Calculations on rock-salt TiC in Fm-3m with DFT-LDA yield a bulk modulus of 280 GPa. Experimentally, it has a bulk modulus of 242 GPa (NaCl structure, from elastic constants).
With PET-OMAD-S (machine-learned potential), we obtain for Sn₂AgAuLi₂ in P6̄m2 a bulk modulus of 63 GPa.
With SevenNet-l3i5 (machine-learned potential), we obtain for MnVZrSc in Pmmm (remark: not the ground state) a bulk modulus of 107 GPa.
With DFT (PBEsol), we obtain for beta-Li₃Sb (on the lattice of Li3Bi) a bulk modulus of 26 GPa.
With MACE-MPA-0 (machine-learned potential), we obtain for InLi₃ in Fm3̄m (on the lattice of Li3Cd) a bulk modulus of 24 GPa.
Calculations on MoIrO₅ in Pmma with PET-MAD-S 1.6 (machine-learned potential) yield a bulk modulus of 210 GPa.
With MACE-MPA-0 (machine-learned potential), we obtain for Pb₂Mo in P6₂22 a bulk modulus of 71 GPa.
Calculations on GaAu₆Sb in Pmm2 with PET-OMAD-S (machine-learned potential) (remark: doubtful: it relaxed to a cell whose proportions differ from the given one's by over 8%) yield a bulk modulus of 123 GPa.